cubic magnesium sulfide (100) with an A15 Nb<sub>3</sub>Au (100) overlayer by r2SCAN+rVV10 → minimum distance across the interface d<sub>min</sub> 2.77 angstrom, potential step due to the interface dipole 1.83 eV